Simulation summary

formula & symmetry & case & theory & result \\
\hline
Hf3SnO8 & I-42m, #121 & +3.6% biaxial strain in the (001) plane & DFT-PBEsol & ΔE vs. the undeformed cell 44.69 meV atom⁻¹; average in-plane normal stress (+ tensile, − compressive) 16.97 GPa \\
ScGa2AlN4 & Pmm2 & +3% uniaxial strain along [100] & DFT-PBEsol & ΔE vs. the undeformed cell 7.471 meV atom⁻¹; uniaxial normal stress (compression negative) 6.669 GPa \\